Computed values

formula & system & theory & remark & result \\
\hline
aniline adsorbed on Ge(100)-(2×1), with one OH and one H on each dimer, and every OH on the same side of the row & not dissociated, surface concentration 0.78E14 cm-2 & rev-vdW-DF2//r2SCAN+rVV10 & not checked against measurements & binding energy to the surface (negative if bound) -0.77 eV \\
MeSO3H adsorbed on Co(0001), with a full layer of H in fcc hollows & coverage 1.19 per nm², intact & rev-vdW-DF2 & not checked against measurements & binding energy to the surface (negative if bound) -0.35 eV \\
HF adsorbed on the Mo (110) facet & - & RPBE//rev-vdW-DF2 & the same calculation in rev-vdW-DF2 missed its lab check & ΔE$_{ads}$ (negative for stable adsorption) -0.05 eV \\
CF$_{2}$ on hydroxylated β-Ga$_{2}$O$_{3}$(010) (5.8 terminal and 5.8 bridging OH per nm²) & not dissociated, surface concentration 0.73E14 cm-2 & RPBE-D3//r2SCAN+rVV10 & not checked against measurements; at best metastable, as a reacted form is lower in r2SCAN+rVV10; a bond of the surface opens & binding energy to the surface (negative if bound) -1.36 eV \\
PtCl2 adsorbed on Si-terminated PtSi(011) (axes b < a < c) & - & RPBE//rev-vdW-DF2 & the same calculation in rev-vdW-DF2 missed its lab check & ΔE$_{ads}$ (negative for stable adsorption) -3.56 eV; reaction energy of formation from solid platinum, gaseous HCl and gaseous H$_{2}$ -1.40 eV \\
octafluorocyclobutane adsorbed on amorphous Al2O3 with 7.2 OH per nm² & not dissociated, surface concentration 0.90E14 cm-2 & RPBE-D3//r2SCAN+rVV10 & not checked against measurements; one small patch, and a learned potential made the glass; the surface is metastable, as it has a lower form; a bond of the surface opens & binding energy to the surface (negative if bound) -0.44 eV \\
methanol on clean W(110) & not dissociated, surface concentration 0.88E14 cm-2 & r2SCAN+rVV10 & this method missed its lab check & binding energy to the surface (negative if bound) -1.05 eV \\
CF4 adsorbed on α-cristobalite SiO2(101) with 4.9 Si-CH3 per nm² & coverage 0.61 per nm², intact & r2SCAN+rVV10 & not checked against measurements & binding energy to the surface (negative if bound) -0.20 eV \\
AlCl3 on the bare (0001) facet of hexagonal La2O3 & molecular adsorption, coverage 0.83 nm⁻² & RPA@PBEsol//r2SCAN+rVV10 & not checked against measurements; counts from the monomer, though the vapour can be largely dimers & binding energy to the surface (negative if bound) -3.38 eV \\
atomic O adsorbed on fluorinated rutile SnO2(110), with 4.7 terminal F and 4.7 bridging F per nm² & surface concentration 0.78E14 cm-2 & r2SCAN+rVV10 & not checked against measurements; depends on the slab's thickness & binding energy to the surface (negative if bound) -0.66 eV; ΔE$_{ads}$ relative to ½ O$_{2}$(g) 2.17 eV \\
Zr(NMe2)4 adsorbed on bare Ni(111) & coverage 1.20 per nm², intact & rev-vdW-DF2 & the same calculation in r2SCAN+rVV10 missed its lab check & binding energy to the surface (negative if bound) -2.66 eV \\
atomic O adsorbed on fluorinated bixbyite In2O3(111), with 10.1 F per nm² & coverage 0.56 per nm² & r2SCAN+rVV10 & not checked against measurements; one of several forms of this termination; a bond of the surface opens & binding energy to the surface (negative if bound) -1.77 eV; ΔE$_{ads}$ relative to ½ O$_{2}$(g) 1.06 eV \\